DFT results

TiO₂ in the rutile structure with Al on 2 of the Ti sites and 1 O site left vacant in 8 formula units, lowest in energy of the arrangements tried, relaxed to σ_ij = 0, Cm space group, indexed on the ideal rutile cell with a ≤ b
functional: GGA-PBEsol
remark: the same calculation in r2SCAN+rVV10 missed its lab check; a lower form of the rutile cell exists; undoped rutile TiO2 comes out much too soft
soft TO mode frequency for E ∥ a: 264 cm⁻¹
frequency of the b-polarised soft phonon: 264 cm⁻¹
soft-mode frequency along the c axis: 129 cm⁻¹
soft-mode fraction of the ionic dielectric tensor component ε_ion,aa: 0.17
ratio of the soft-mode dielectric strength to the ionic permittivity along b: 0.17
relative weight of the soft mode in the phonon part of the permittivity (E ∥ c): 0.42

anatase TiO2 with 1 Zn for Ti and 2 Sb for Ti in 8 formula units, lowest arrangement found, stress-free, space group P2, the ideal anatase cell's axes a ≤ b
functional: r2SCAN+rVV10
remark: this method missed its lab check
soft TO mode frequency for E ∥ a: 134 cm⁻¹
frequency of the b-polarised soft phonon: 134 cm⁻¹
soft-mode frequency along the c axis: 326 cm⁻¹
soft-mode fraction of the ionic dielectric tensor component ε_ion,aa: 0.15
ratio of the soft-mode dielectric strength to the ionic permittivity along b: 0.15
relative weight of the soft mode in the phonon part of the permittivity (E ∥ c): 0.32

Ca-substituted BaTiO₃ perovskite (1 Ca replacing Ti, 1 O vacancy, 8-f.u. cell), unstressed, most stable arrangement identified, Pm space group, pseudo-cubic notation with a ≤ b ≤ c
functional: DFT-LDA
remark: the same calculation in r2SCAN+rVV10 missed its lab check; a lower form of the perovskite cell exists; functionals give different space groups; the cell is polar, so this may be a frozen ferroelectric's response
soft TO mode frequency for E ∥ a: 36 cm⁻¹
frequency of the b-polarised soft phonon: 165 cm⁻¹
soft-mode frequency along the c axis: 152 cm⁻¹
soft-mode fraction of the ionic dielectric tensor component ε_ion,aa: 0.14
ratio of the soft-mode dielectric strength to the ionic permittivity along b: 0.12
relative weight of the soft mode in the phonon part of the permittivity (E ∥ c): 0.18

perovskite phase of CaTiO₃, (110) film clamped to the lattice of SrRuO3, space group Pna21, pseudocubic axes a ≤ b
functional: r2SCAN+rVV10
remark: this method missed its lab check; the cell is polar, so this may be a frozen ferroelectric's response; r2SCAN+rVV10 missed a lab check of how strain shifts anatase's soft mode
soft TO mode frequency for E ∥ a: 104 cm⁻¹
frequency of the b-polarised soft phonon: 104 cm⁻¹
soft-mode frequency along the c axis: 93 cm⁻¹
soft-mode fraction of the ionic dielectric tensor component ε_ion,aa: 0.53
ratio of the soft-mode dielectric strength to the ionic permittivity along b: 0.53
relative weight of the soft mode in the phonon part of the permittivity (E ∥ c): 0.15

perovskite SrTiO₃:Zn (1 Zn_Sr per 4 f.u.), stress-free, space group Pm, pseudocubic axes a ≤ b ≤ c
functional: GGA-PBEsol
remark: the same calculation in r2SCAN+rVV10 missed its lab check; the cell is polar, so this may be a frozen ferroelectric's response; omits the quantum motion that keeps real SrTiO3 non-polar
soft TO mode frequency for E ∥ a: 106 cm⁻¹
frequency of the b-polarised soft phonon: 99 cm⁻¹
soft-mode frequency along the c axis: 175 cm⁻¹
soft-mode fraction of the ionic dielectric tensor component ε_ion,aa: 0.14
ratio of the soft-mode dielectric strength to the ionic permittivity along b: 0.32
relative weight of the soft mode in the phonon part of the permittivity (E ∥ c): 0.21

rutile polymorph of TiO₂, (110) film clamped to the lattice of IrO2, space group Cmm2, the ideal rutile cell's axes a ≤ b
functional: DFT-LDA
remark: the same calculation in r2SCAN+rVV10 missed its lab check; the cell is polar, so this may be a frozen ferroelectric's response; r2SCAN+rVV10 missed a lab check of how strain shifts anatase's soft mode; undoped rutile TiO2 comes out much too soft
soft TO mode frequency for E ∥ a: 168 cm⁻¹
frequency of the b-polarised soft phonon: 168 cm⁻¹
soft-mode frequency along the c axis: 254 cm⁻¹
soft-mode fraction of the ionic dielectric tensor component ε_ion,aa: 0.45
ratio of the soft-mode dielectric strength to the ionic permittivity along b: 0.45
relative weight of the soft mode in the phonon part of the permittivity (E ∥ c): 0.93

B1 MgO with 4 substitutional Be on the Mg sublattice per 16-formula-unit supercell, (111)-oriented film, 0% biaxial epitaxial strain, one SQS supercell, P1 symmetry, a_pc ≤ b_pc ≤ c_pc
functional: r2SCAN+rVV10
remark: this method missed its lab check; for one orientation of the dopants; r2SCAN+rVV10 missed a lab check of how strain shifts anatase's soft mode
soft TO mode frequency for E ∥ a: 393 cm⁻¹
frequency of the b-polarised soft phonon: 393 cm⁻¹
soft-mode frequency along the c axis: 400 cm⁻¹
soft-mode fraction of the ionic dielectric tensor component ε_ion,aa: 0.13
ratio of the soft-mode dielectric strength to the ionic permittivity along b: 0.09
relative weight of the soft mode in the phonon part of the permittivity (E ∥ c): 0.07

perovskite SrTiO₃:Sn (7 Sn_Ti per 8 f.u.), single SQS realization in space group P1̄, no external stress, a ≤ b ≤ c in the pseudocubic frame
functional: DFT-LDA
remark: the same calculation in r2SCAN+rVV10 missed its lab check; omits the quantum motion that keeps real SrTiO3 non-polar
soft TO mode frequency for E ∥ a: 149 cm⁻¹
frequency of the b-polarised soft phonon: 218 cm⁻¹
soft-mode frequency along the c axis: 247 cm⁻¹
soft-mode fraction of the ionic dielectric tensor component ε_ion,aa: 0.16
ratio of the soft-mode dielectric strength to the ionic permittivity along b: 0.11
relative weight of the soft mode in the phonon part of the permittivity (E ∥ c): 0.10

rutile TiO₂ with 2 Ti replaced by La and 1 by Mo in a supercell of 8 formula units, lowest-energy configuration found, relaxed to zero stress, space group P1, parent rutile axes with a ≤ b
functional: r2SCAN+rVV10
remark: this method missed its lab check; the rutile cell is partly reconstructed; the cell is polar, so this may be a frozen ferroelectric's response; undoped rutile TiO2 comes out much too soft
soft TO mode frequency for E ∥ a: 70 cm⁻¹
frequency of the b-polarised soft phonon: 70 cm⁻¹
soft-mode frequency along the c axis: 262 cm⁻¹
soft-mode fraction of the ionic dielectric tensor component ε_ion,aa: 0.24
ratio of the soft-mode dielectric strength to the ionic permittivity along b: 0.15
relative weight of the soft mode in the phonon part of the permittivity (E ∥ c): 0.08

perovskite phase of KTaO₃, pseudomorphic (001) layer, equibiaxial strain -1%, crystal symmetry P4mm, pseudocubic axis convention a ≤ b
functional: DFT-LDA
remark: the same calculation in r2SCAN+rVV10 missed its lab check; functionals disagree on how polar it is; the cell is polar, so this may be a frozen ferroelectric's response; r2SCAN+rVV10 missed a lab check of how strain shifts anatase's soft mode; the soft mode is very sensitive to the pseudopotentials
soft TO mode frequency for E ∥ a: 141 cm⁻¹
frequency of the b-polarised soft phonon: 141 cm⁻¹
soft-mode frequency along the c axis: 59 cm⁻¹
soft-mode fraction of the ionic dielectric tensor component ε_ion,aa: 0.81
ratio of the soft-mode dielectric strength to the ionic permittivity along b: 0.81
relative weight of the soft mode in the phonon part of the permittivity (E ∥ c): 0.98

TiO₂ (anatase, 8 f.u.) with Ti partially replaced by 1 In and 1 Ta, lowest-energy arrangement identified, zero stress, space group P4̄2m, ideal anatase cell setting with a ≤ b
functional: r2SCAN+rVV10
remark: this method missed its lab check; functionals disagree on whether it's polar; its symmetry isn't settled
soft TO mode frequency for E ∥ a: 35 cm⁻¹
frequency of the b-polarised soft phonon: 35 cm⁻¹
soft-mode frequency along the c axis: 322 cm⁻¹
soft-mode fraction of the ionic dielectric tensor component ε_ion,aa: 0.63
ratio of the soft-mode dielectric strength to the ionic permittivity along b: 0.63
relative weight of the soft mode in the phonon part of the permittivity (E ∥ c): 0.46

TiO₂ in the rutile structure with Al on 2 of the Ti sites and 1 O site left vacant in 16 formula units, lowest arrangement found, (101) film strained 50% of the way to the lattice of IrO2, space group Cm, the ideal rutile cell's axes
functional: DFT-LDA
remark: the same calculation in r2SCAN+rVV10 missed its lab check; the rutile cell can't hold a distortion that may lower it; functionals give different space groups; for one orientation of the dopants; the cell is polar, so this may be a frozen ferroelectric's response; r2SCAN+rVV10 missed a lab check of how strain shifts anatase's soft mode; undoped rutile TiO2 comes out much too soft
soft TO mode frequency for E ∥ a: 87 cm⁻¹
frequency of the b-polarised soft phonon: 87 cm⁻¹
soft-mode frequency along the c axis: 58 cm⁻¹
soft-mode fraction of the ionic dielectric tensor component ε_ion,aa: 0.37
ratio of the soft-mode dielectric strength to the ionic permittivity along b: 0.32
relative weight of the soft mode in the phonon part of the permittivity (E ∥ c): 0.67

perovskite-phase CaTiO₃ with 1 aluminum and 1 tantalum co-substituted for titanium in every 8 formula units, lowest-energy configuration found, zero stress, space group P1̄, pseudocubic axes with a ≤ b ≤ c
functional: r2SCAN+rVV10
remark: this method missed its lab check
soft TO mode frequency for E ∥ a: 82 cm⁻¹
frequency of the b-polarised soft phonon: 82 cm⁻¹
soft-mode frequency along the c axis: 77 cm⁻¹
soft-mode fraction of the ionic dielectric tensor component ε_ion,aa: 0.23
ratio of the soft-mode dielectric strength to the ionic permittivity along b: 0.54
relative weight of the soft mode in the phonon part of the permittivity (E ∥ c): 0.60

(Al, Li) co-doped anatase TiO₂ (1 Al_Ti + 1 Li_i in 8 f.u.), minimum-energy configuration among those examined, symmetry P222, at zero applied stress, ideal anatase axes ordered a ≤ b
functional: r2SCAN+rVV10
remark: this method missed its lab check
soft TO mode frequency for E ∥ a: 199 cm⁻¹
frequency of the b-polarised soft phonon: 199 cm⁻¹
soft-mode frequency along the c axis: 76 cm⁻¹
soft-mode fraction of the ionic dielectric tensor component ε_ion,aa: 0.12
ratio of the soft-mode dielectric strength to the ionic permittivity along b: 0.12
relative weight of the soft mode in the phonon part of the permittivity (E ∥ c): 0.30

perovskite SrTiO₃:Ba (1 Ba_Sr per 4 f.u.), (110) film at -2% biaxial strain, space group Pmm2, pseudocubic axes a ≤ b
functional: r2SCAN+rVV10
remark: this method missed its lab check; functionals disagree on how polar it is; for one orientation of the dopants; the cell is polar, so this may be a frozen ferroelectric's response; its symmetry isn't settled; r2SCAN+rVV10 missed a lab check of how strain shifts anatase's soft mode; omits the quantum motion that keeps real SrTiO3 non-polar
soft TO mode frequency for E ∥ a: 113 cm⁻¹
frequency of the b-polarised soft phonon: 113 cm⁻¹
soft-mode frequency along the c axis: 142 cm⁻¹
soft-mode fraction of the ionic dielectric tensor component ε_ion,aa: 0.11
ratio of the soft-mode dielectric strength to the ionic permittivity along b: 0.11
relative weight of the soft mode in the phonon part of the permittivity (E ∥ c): 0.29

rutile TiO₂ with 1 La_Ti and 1 H_i per 8-f.u. cell, lowest-energy configuration found, relaxed to zero stress, space group P1, parent rutile axes with a ≤ b
functional: GGA-PBEsol
remark: the same calculation in r2SCAN+rVV10 missed its lab check; the rutile cell is partly reconstructed; undoped rutile TiO2 comes out much too soft
soft TO mode frequency for E ∥ a: 216 cm⁻¹
frequency of the b-polarised soft phonon: 216 cm⁻¹
soft-mode frequency along the c axis: 204 cm⁻¹
soft-mode fraction of the ionic dielectric tensor component ε_ion,aa: 0.15
ratio of the soft-mode dielectric strength to the ionic permittivity along b: 0.12
relative weight of the soft mode in the phonon part of the permittivity (E ∥ c): 0.29

rutile TiO₂ with 1 Ti replaced by Pb and 2 by Ta in a supercell of 8 formula units, lowest in energy of the arrangements tried, relaxed to σ_ij = 0, Cm space group, indexed on the ideal rutile cell with a ≤ b
functional: GGA-PBEsol
remark: the same calculation in r2SCAN+rVV10 missed its lab check; the cell is polar, so this may be a frozen ferroelectric's response; undoped rutile TiO2 comes out much too soft
soft TO mode frequency for E ∥ a: 191 cm⁻¹
frequency of the b-polarised soft phonon: 191 cm⁻¹
soft-mode frequency along the c axis: 169 cm⁻¹
soft-mode fraction of the ionic dielectric tensor component ε_ion,aa: 0.18
ratio of the soft-mode dielectric strength to the ionic permittivity along b: 0.18
relative weight of the soft mode in the phonon part of the permittivity (E ∥ c): 0.23

rutile-structured TiO₂ with Ti-site Hf substitution (3 in 8 f.u.), one fully relaxed SQS cell, Imm2, axes of the ideal rutile cell, a ≤ b
functional: GGA-PBEsol
remark: the same calculation in r2SCAN+rVV10 missed its lab check; the cell is polar, so this may be a frozen ferroelectric's response; undoped rutile TiO2 comes out much too soft
soft TO mode frequency for E ∥ a: 157 cm⁻¹
frequency of the b-polarised soft phonon: 157 cm⁻¹
soft-mode frequency along the c axis: 93 cm⁻¹
soft-mode fraction of the ionic dielectric tensor component ε_ion,aa: 0.60
ratio of the soft-mode dielectric strength to the ionic permittivity along b: 0.60
relative weight of the soft mode in the phonon part of the permittivity (E ∥ c): 0.19

perovskite phase of SrTiO₃, (111)-oriented film under -0.5% biaxial strain, space group P1̄, pseudocubic setting with a ≤ b ≤ c
functional: r2SCAN+rVV10
remark: this method missed its lab check; functionals disagree on whether it's polar; its symmetry isn't settled; r2SCAN+rVV10 missed a lab check of how strain shifts anatase's soft mode; omits the quantum motion that keeps real SrTiO3 non-polar
soft TO mode frequency for E ∥ a: 12 cm⁻¹
frequency of the b-polarised soft phonon: 12 cm⁻¹
soft-mode frequency along the c axis: 12 cm⁻¹
soft-mode fraction of the ionic dielectric tensor component ε_ion,aa: 0.83
ratio of the soft-mode dielectric strength to the ionic permittivity along b: 0.89
relative weight of the soft mode in the phonon part of the permittivity (E ∥ c): 0.30

coherent, periodic multilayer of rock-salt-type SrO and BaO with layers parallel to (110), 2 and 2 cation planes in turn, stress-free, space group Pmmn, pseudocubic axes a ≤ b
functional: DFT-LDA
remark: the same calculation in r2SCAN+rVV10 missed its lab check
soft TO mode frequency for E ∥ a: 63 cm⁻¹
frequency of the b-polarised soft phonon: 63 cm⁻¹
soft-mode frequency along the c axis: 131 cm⁻¹
soft-mode fraction of the ionic dielectric tensor component ε_ion,aa: 0.36
ratio of the soft-mode dielectric strength to the ionic permittivity along b: 0.36
relative weight of the soft mode in the phonon part of the permittivity (E ∥ c): 0.86

B1 MgO with 1 substitutional Be on the Mg sublattice per 16-formula-unit supercell, (001) epilayer, +2% equibiaxial strain, Cm symmetry, pseudocubic axes chosen so that a ≤ b
functional: r2SCAN+rVV10
remark: this method missed its lab check; r2SCAN+rVV10 missed a lab check of how strain shifts anatase's soft mode
soft TO mode frequency for E ∥ a: 339 cm⁻¹
frequency of the b-polarised soft phonon: 339 cm⁻¹
soft-mode frequency along the c axis: 419 cm⁻¹
soft-mode fraction of the ionic dielectric tensor component ε_ion,aa: 0.17
ratio of the soft-mode dielectric strength to the ionic permittivity along b: 0.17
relative weight of the soft mode in the phonon part of the permittivity (E ∥ c): 0.11

rutile TiO2 with 2 Al for Ti and 1 O vacancy in 16 formula units, lowest arrangement found, (101) film at -1% biaxial strain, space group P1, the ideal rutile cell's axes
functional: DFT-LDA
remark: the same calculation in r2SCAN+rVV10 missed its lab check; the rutile cell can't hold a distortion that may lower it; for one orientation of the dopants; the cell is polar, so this may be a frozen ferroelectric's response; r2SCAN+rVV10 missed a lab check of how strain shifts anatase's soft mode; undoped rutile TiO2 comes out much too soft
soft TO mode frequency for E ∥ a: 92 cm⁻¹
frequency of the b-polarised soft phonon: 92 cm⁻¹
soft-mode frequency along the c axis: 68 cm⁻¹
soft-mode fraction of the ionic dielectric tensor component ε_ion,aa: 0.16
ratio of the soft-mode dielectric strength to the ionic permittivity along b: 0.22
relative weight of the soft mode in the phonon part of the permittivity (E ∥ c): 0.52

periodic (110) heterostructure of rutile-structured TiO₂ and SnO₂, 1/1 periodicity in cation planes, stress-free cell, space group Pm, ideal rutile frame with a ≤ b
functional: GGA-PBEsol
remark: the same calculation in r2SCAN+rVV10 missed its lab check; the cell is polar, so this may be a frozen ferroelectric's response; undoped rutile TiO2 comes out much too soft
soft TO mode frequency for E ∥ a: 211 cm⁻¹
frequency of the b-polarised soft phonon: 211 cm⁻¹
soft-mode frequency along the c axis: 92 cm⁻¹
soft-mode fraction of the ionic dielectric tensor component ε_ion,aa: 0.33
ratio of the soft-mode dielectric strength to the ionic permittivity along b: 0.33
relative weight of the soft mode in the phonon part of the permittivity (E ∥ c): 0.50

a (001) superlattice of rutile TiO2 and GeO2, 3 and 1 cation planes in turn, stress-free, space group Amm2, the ideal rutile cell's axes a ≤ b
functional: GGA-PBEsol
remark: the same calculation in r2SCAN+rVV10 missed its lab check; the cell is polar, so this may be a frozen ferroelectric's response; undoped rutile TiO2 comes out much too soft
soft TO mode frequency for E ∥ a: 152 cm⁻¹
frequency of the b-polarised soft phonon: 152 cm⁻¹
soft-mode frequency along the c axis: 107 cm⁻¹
soft-mode fraction of the ionic dielectric tensor component ε_ion,aa: 0.16
ratio of the soft-mode dielectric strength to the ionic permittivity along b: 0.16
relative weight of the soft mode in the phonon part of the permittivity (E ∥ c): 0.67